Task: estimate the HSE06 result for a Te_O center in monoclinic HfO₂ (P2₁/c) (O site in a shell of 4 Hf, mean radius 2.20 Å, charge states +6 and +5 with net moments of 0 μB and 1 μB respectively) (remark: it has rearranged away from the named sites; one charge is never the lowest (negative U); an unsure charge correction; such values missed their lab check).
Answer: relaxation energy (charge +6, from the geometry of charge +5) 1.66 eV and relaxation energy (charge +5, from the geometry of charge +6) 2.29 eV